At the DFT (LDA) level, a 3-layer WSe2 nanosheet with AbA CaC AbA interlayer registry (site letters run upward, anions uppercase, doped between two symmetric gate electrodes, Fermi statistics at 300 K, nuclei fixed, step = V_above − V_below with each vacuum potential extrapolated to mid-height between the outermost atoms) (remark: the same calculation in r2SCAN+rVV10 missed its lab check) shows an electrostatic potential step with 3×10¹³ holes per cm² of 0.0 mV, an electrostatic potential step with 1×10¹³ holes per cm² of 0.0 mV, an electrostatic potential step with 0.3×10¹³ holes per cm² of 0.0 mV, an electrostatic potential step with no carriers of 0.0 mV, an electrostatic potential step with 0.3×10¹³ electrons per cm² of 0.0 mV and an electrostatic potential step with 1×10¹³ electrons per cm² of 0.0 mV.